Calculated properties

According to HSE06, InGaSe3 in Cc, monoclinic has an average distance from Ga to its 4 nearest neighbors of 2.432 Å.

At the r²SCAN level, Ga3BN4 in Cm, monoclinic shows an average distance from Ga to its 4 nearest neighbors of 1.927 Å and an average distance from B to its 4 nearest neighbors of 1.699 Å.

According to GGA-PBEsol, ordered In0.5Ga0.5S in C2, monoclinic has an average distance from Ga to its 4 nearest neighbors of 2.294 Å.

According to HSE06, ordered In0.2Ga0.4Al0.4P0.6Sb0.4 in Cm, monoclinic has an average distance from Ga to its 4 nearest neighbors of 2.488 Å and an average distance from In to its 4 nearest neighbors of 2.701 Å.

At the HSE06 level, Al2Ga3P3Se3 in Pm, monoclinic shows an average distance from Ga to its 4 nearest neighbors of 2.392 Å and an average distance from Al to its 4 nearest neighbors of 2.388 Å.

According to r²SCAN, InGaSSe2 in Cc, monoclinic has an average distance from Ga to its 4 nearest neighbors of 2.392 Å.

According to r²SCAN, Ga2AlP2As in Cm, monoclinic has an average distance from Ga to its 4 nearest neighbors of 2.398 Å.

At the r2SCAN+D3(BJ) level, AlGa3TeSe2S in Pm shows an average distance from Ga to its 4 nearest neighbors of 2.467 Å and an average distance from Al to its 4 nearest neighbors of 2.493 Å.

According to r²SCAN, AlGaSSe2 in Cc has an average distance from Ga to its 4 nearest neighbors of 2.398 Å and an average distance from Al to its 4 nearest neighbors of 2.379 Å.

According to r²SCAN, Ga4N3P in Cm has an average distance from Ga to its 4 nearest neighbors of 2.061 Å.

According to r²SCAN, monoclinic AlGaO3 in C2/m has an average distance from Ga to its 4 nearest neighbors of 1.967 Å and an average distance from Al to its 4 nearest neighbors of 1.770 Å.

At the r²SCAN level, Sr2Sc2InGa in Imma shows an average distance from Ga to its 4 nearest neighbors of 2.819 Å.